Calculated properties

compound	symmetry	method	calculated band gap [eV]
CsRbSc2S4	Pm	HSE06	2.83
Ba4ZnCuH12	Cmmm	revTPSS	0.00